{"compound": "wurtzite GaN", "space_group": "P6₃mc", "system": "P_N-F_N complex, charge +1, spin 1/2, about C1 symmetry, nucleus: Ga with 3 N at 1.91 to 1.94 Å, 2.96 Å from the atom with the most spin", "method": "PBEsol on HSE06 geometries", "remark": "this charge is never the stable one", "⁶⁹Ga quadrupolar coupling constant C_Q [MHz]": 60.1, "Voronoi spin population of the atom [electrons]": 0.142}